With DFT (r2SCAN), we obtain for a (213̄1) slab of Na₄(O₂)₃ [Cc] a surface formation energy of 0.36 J/m2. Calculations on a (001) slab of CuIn₃P₂Te₂ [P4̄m2] with r2SCAN+rVV10 (remark: may be polar) yield a surface formation energy of 1.03 J/m2. Calculations on a (010) slab of Te₂SO₇ [Pmn2₁] with r2SCAN+D4 yield a surface formation energy of 0.37 J/m2. With r2SCAN+rVV10, we obtain for a (100) slab of CaMgPb [Pnma] a surface formation energy of 0.84 J/m2. Calculations on a (0001) slab of La₇Ti₈MoSb₈O₄₈ [P312] with DFT (r2SCAN) yield a surface formation energy of 1.19 J/m2. With DFT (r2SCAN), we obtain for a (112̄) slab of Co₄OsAl [C2/m] a surface formation energy of 2.49 J/m2. Calculations on a (102) slab of MgNiIn₄ [I4/mcm] (spin-unpolarized) with DFT (r2SCAN) yield a surface formation energy of 0.63 J/m2. Calculations on a (111) slab of YPd₃S₄ [Pm3̄n] with r2SCAN+rVV10 yield a surface formation energy of 1.04 J/m2. With r2SCAN+rVV10, we obtain for a (110) slab of chalcopyrite ZnGeP₂ a surface formation energy of 1.04 J/m2. With r2SCAN+U, we obtain for a (100) slab of pseudobrookite CoTi₂O₅ a surface formation energy of 0.97 J/m2. With DFT (r2SCAN), we obtain for a (110) slab of Co₄Au₅ [I4/mmm] a surface formation energy of 1.07 J/m2. With DFT (PBEsol), we obtain for the (101) surface of Sn5Te7 [C2/m] a surface formation energy of 0.20 J/m2. With DFT (r2SCAN), we obtain for the (001) surface of CuCrP2Se6 [C2] a surface formation energy of 0.03 J/m2. With DFT (r2SCAN), we obtain for the (100) surface of MnCo5Al6 [Cmmm] a surface formation energy of 2.08 J/m2. Calculations on a (101̄2) slab of ZnGeTeO₆ [P321] with DFT (r2SCAN) yield a surface formation energy of 1.03 J/m2. Calculations on a (210) slab of Sc₃HgN [Pm3̄m] with r2SCAN+rVV10 yield a surface formation energy of 2.14 J/m2. Calculations on a (101) slab of InGa₂P₃ [Cc] with DFT (r2SCAN) yield a surface formation energy of 0.82 J/m2. With r2SCAN+rVV10, we obtain for a (0001) slab of Rh₃Cu₂Sb [P3̄m1] a surface formation energy of 2.15 J/m2. With r2SCAN+rVV10, we obtain for a (101̄) slab of Bi₃TeS₆ [P2₁/m] a surface formation energy of 0.37 J/m2. With r2SCAN+rVV10, we obtain for the (100) surface of NiCrTe4 [P2/m] a surface formation energy of 0.27 J/m2. Calculations on a (111) slab of HfSi₂O₆ [C2/c] with DFT (r2SCAN) yield a surface formation energy of 1.31 J/m2. With r2SCAN+rVV10, we obtain for a (0001) slab of InGeSe₃ [P3̄1m] a surface formation energy of 0.14 J/m2. With DFT (r2SCAN), we obtain for a (102̄) slab of BaCaGaF₇ [P2₁/c] a surface formation energy of 0.36 J/m2. With r2SCAN+rVV10, we obtain for the (2-1-13) surface of (SF6)(SeF6)7 [R-3] a surface formation energy of 0.12 J/m2.